Q: What does rev-vdW-DF2 give for Cl diffusion along the coincidence interface of Ir(111) with two sheets of graphene (13:16 surface unit cell match, twist angle 13.9°, graphene strain -0.5% and -0.5%) (remark: the same calculation in r2SCAN missed its lab check; an idealized interface)?
A: The Em of the Cl–vacancy complex on Ir sites, ∥ [1̄01] is 1.95 eV, the Em of the Cl–vacancy complex on Ir sites, ∥ [12̄1] is 1.95 eV, the Em of the Cl interstitial/interstitialcy along [1̄01] is 0.59 eV and the Em of the Cl interstitial/interstitialcy along [12̄1] is 0.59 eV.